DFT results

pyrite platinum pernitride, under biaxial strain of +0.8% in the (001) plane
functional: PBEsol
volume: 9.3 Å³/atom

C4H10F4SnS2 (space group P21/c)
functional: r2SCAN+rVV10+SOC
volume: 10.3 Å³/atom

CsNaBr2 (space group P4/nmm)
functional: HSE06
volume: 39.5 Å³/atom

Ti4Mo3 (space group Cm), at 5 GPa
functional: PET-MAD-S 1.6 (machine-learned potential)
volume: 15.9 Å³/atom